First-principles data

r2SCAN+rVV10 shifted to the HSE06 gap gives orthorhombic CsKLiBr3 [Cmcm] a refractive index in the long-wavelength limit of 1.64, a high-frequency dielectric constant of 2.69, a n(589 nm) of 1.66, a long-wavelength birefringence of 0.004, a birefringence value (Δn) at λ = 589 nm of 0.004 and an Abbe's number of 39.